We ran r²SCAN on an O atom (of a hydroxyl; neighbours Ga at 1.93 Å (which has 3 O), In at 2.62 Å (6 O); H at 0.992 Å; 0.99 Å from the defect) at interstitial H (charge -1; as a hydroxyl; nearest metals Ga at 2.2 Å, Zn at 2.3 Å, Ga at 2.7 Å, Ga at 2.7 Å and In at 3.0 Å) in amorphous InGaZnO4 (remark: such values missed their lab check; a learned potential made the glass; metals trap two of the electrons, and in HSE06 such forms are almost never as stable as charge +1) and found that its quadrupole coupling C_Q of ¹⁷O is 5.61 MHz and its field-gradient asymmetry η is 0.56.